First-principles data

Within r²SCAN, the (010) surface of InGaF4 in No. 9 is found to have a surface energy per unit area of 0.4 J m⁻². Within r²SCAN, the (011) surface of Hf2Sn in No. 62 is found to have a surface energy per unit area of 1.6 J m⁻².